Calculated properties

ScMn2Al5 (I4/mmm), neutral Al-on-Sc antisite, 32-atom cell, from the pure elements; PET-OMat-S (machine-learned potential); formation energy: 2.1 eV
Li3ClI2 (Imm2), neutral I vacancy, 30-atom cell, from the pure elements; HSE; formation energy: 3.9 eV
Mg3HfNi8 (Cm), neutral Ni-on-Mg antisite (next to 3 Hf, 1 Mg and 12 Ni), 36-atom cell, from the pure elements; r²SCAN; formation energy: 0.6 eV
Zr7C2N5 (C2/m), neutral N vacancy (V_N) (site 1 of 3), 42-atom cell, from the pure elements; r2SCAN+SOC (remark: doubtful: it includes the strain energy of another functional's geometry); formation energy: 3.4 eV
Al7P4As2Sb (R3m), neutral As-on-Al antisite (As_Al) (site 7 of 7), 56-atom cell, from the pure elements; HSE (remark: doubtful: it includes the strain energy of another functional's geometry); formation energy: 2.8 eV
AuMgRbTe2 (C2/m), neutral Rb vacancy (V_Rb), 30-atom cell, from the pure elements; SG4 (remark: doubtful: it includes the strain energy of another functional's geometry); formation energy: 2.7 eV
Ga7P3As2Sb2 (P1), neutral Sb vacancy (V_Sb) (site 1 of 2), 28-atom cell, from the pure elements; r2SCAN+D3(BJ)-ATM+SOC (remark: doubtful: it includes the strain energy of another functional's geometry); formation energy: 3.2 eV
Hf4BN3 (Pm-3m), neutral N vacancy, 32-atom cell, from the pure elements; PET-MAD-S 1.6 (machine-learned potential); formation energy: 3.8 eV
Ga4NiRh2La (R-3m), neutral La vacancy (V_La), 32-atom cell, from the pure elements; r²SCAN (remark: doubtful); formation energy: 3.8 eV
Sn4ZrHf2Au4 (I-42m), neutral Sn vacancy (V_Sn) (site 2 of 2), 33-atom cell, from the pure elements; r2SCAN+rVV10; formation energy: 3.6 eV
ZnFe2MnN (P4/mmm), neutral Mn-on-Zn antisite (Mn_Zn), 30-atom cell, from the pure elements; HSE (remark: doubtful: it includes the strain energy of another functional's geometry); formation energy: 0.6 eV
InAl5PAs5 (P3m1), neutral In vacancy, 48-atom cell, from the pure elements; SCAN+rVV10 (remark: doubtful: it includes the strain energy of another functional's geometry); formation energy: 3.0 eV
ZnMgGe3O8 (Cm), neutral Ge vacancy (V_Ge) (site 1 of 2), 26-atom cell, from the pure elements; GGA-PBEsol; formation energy: 10.2 eV
TiAg2K2S4 (C222), neutral O at an interstitial site (O_i), 36-atom cell, from the pure elements; SevenNet-0 (machine-learned potential); formation energy: -0.8 eV
Zn3Cu4 (I4/mmm), neutral Cu vacancy (V_Cu) (next to 8 Cu and 6 Zn), 35-atom cell, Zn-rich; GGA-PBEsol; formation energy: 0.4 eV
ordered In0.375Ga0.625As (Pm), neutral In vacancy (V_In) (site 1 of 3), 32-atom cell, from the pure elements; LDA (remark: doubtful: it includes the strain energy of another functional's geometry); formation energy: 3.2 eV